Computed values

Crystal & Space group & Case & Theory & Remark & Result \\
\hline
triclinic Mn$_{2}$Na$_{3}$Sb$_{3}$O$_{12}$ & P1 & - & r2SCAN+U & - & ρ$_{calc}$ 5.06 g/cm^3; ΔE vs. competing phases 28 meV/atom \\
hR24-WB3 & R-3m & - & DFT-PBE & - & ρ$_{calc}$ 10.49 g/cm^3; ΔE vs. competing phases 100 meV/atom; atomisation energy per atom 6.99 eV per atom; total density of states (TDOS) at E$_{F}$ 0.26 per eV per atom \\
MgFeGaS4 & I-4 & - & DFT-r2SCAN & - & ρ$_{calc}$ 2.95 g/cm^3; ΔE vs. competing phases 70 meV/atom; atomisation energy per atom 3.91 eV per atom \\
tetragonal SrZrO3 & I4/mcm & - & DFT-HSE06 & - & computed lowest direct bandgap 5.29 eV \\
orthorhombic MnAgLiTe$_{2}$ & Fdd2 & - & a study of an altermagnet's splitting in HSE06 (with r2SCAN's k-mesh correction) & from a coarse k-mesh & HSE06-calculated average altermagnetic (AM) splitting of opposite-spin bands 0.049 eV \\
monoclinic Ca(OH)Cl·5H$_{2}$O & C2 & - & DFT-r2SCAN & - & cell volume per atom 8.2 Å^3/atom \\
tetragonal MnCs$_{3}$O$_{4}$ & I$\bar{4}$2m & - & r2SCAN+U & the magnetic order is undecided & maximum local moment m$_{max}$ 1.57 μB; J$_{s}$ 0.12 T; energetic preference for ferromagnetism over the lowest-lying alternative ordering 0.0 meV per magnetic atom \\
Li2PdTl & F-43m & - & DFT-r2SCAN & - & net magnetic moment μ 0.00 μB/atom \\
calcite-type NiCO$_{3}$ & - & - & B3LYP & - & net magnetic moment μ 0.00 μB/atom \\
hexagonal PdNpSb & P6$_{3}$mc & - & DFT-PBE & - & E$_{form}$ -0.49 eV per atom \\
Ta2N & Pnnm & - & DFT-PBE & - & cell volume per atom 13.4 Å^3/atom \\
double perovskite WMgBa$_{2}$O$_{6}$ & Fm$\bar{3}$m & - & DFT-PBE & - & computed lowest direct bandgap 2.95 eV \\
ScNi2Ga & Pnma & - & DFT-PBE & - & ρ$_{calc}$ 6.53 g/cm^3; ΔE vs. competing phases 63 meV/atom; atomisation energy per atom 4.58 eV per atom; total density of states (TDOS) at E$_{F}$ 0.77 per eV per atom \\
orthorhombic TiMnK$_{2}$Cl$_{6}$ & Pmc2$_{1}$ & - & r2SCAN+U & - & cell volume per atom 26.4 Å^3/atom \\
KAg3Mn(CN)6 & P312 & - & DFT-r2SCAN & - & ρ$_{calc}$ 2.93 g/cm^3; ΔE vs. competing phases 297 meV/atom; atomisation energy per atom 4.99 eV per atom \\
orthorhombic Pt$_{3}$Rb$_{2}$Se$_{4}$ & Fmmm & - & DFT-r2SCAN & - & computed energy band gap 1.27 eV \\
monoclinic MnAgO$_{2}$ & C2/m & - & r2SCAN+U & - & ρ$_{calc}$ 6.42 g/cm^3 \\
Ag2CoBr4 & I-42m & - & r2SCAN+rVV10 & - & E$_{form}$ -0.46 eV per atom \\
cubic PtKP & P2$_{1}$3 & - & DFT-r2SCAN & - & ρ$_{calc}$ 6.54 g/cm^3; ΔE vs. competing phases -84 meV/atom; atomisation energy per atom 4.06 eV per atom; total density of states (TDOS) at E$_{F}$ 0.19 per eV per atom \\
Bi2OCl2F2 & P-1 & gap: HSE06, wavelength: 589, thickness: 500 & an independent-particle absorption spectrum (r2SCAN+rVV10, shifted to HSE06's gap) & - & computed absorption onset offset E$_{onset}$ − E$_{g}$ 0.39 eV; polarization anisotropy of the absorption onset 0.37 eV; absorption coefficient at 589 nm 0.00 per μm; photovoltaic efficiency limit for an absorber thickness of 500 nm 0.0 %; refractive index n (λ = 589 nm) 2.14; birefringence at 589 nm 0.162 \\
monoclinic Mn$_{2}$AgLiO$_{5}$ & C2/m & - & r2SCAN+U & - & E$_{form}$ -1.66 eV per atom \\
ThMn2AsN & Cmcm & - & r2SCAN+rVV10 & - & maximum local moment m$_{max}$ 3.84 μB; J$_{s}$ 0.02 T; absolute DOS spin polarization at E$_{F}$ 58 %; energetic preference for ferromagnetism over the lowest-lying alternative ordering -137 meV per magnetic atom \\
tetragonal Mg$_{2}$Li$_{2}$NaF$_{7}$ & I4/mmm & - & DFT-r2SCAN & - & net magnetic moment μ 0.00 μB/atom \\
orthorhombic Fe$_{2}$CoSe$_{4}$ & Cmcm & - & DFT-r2SCAN & - & net magnetic moment μ 0.00 μB/atom \\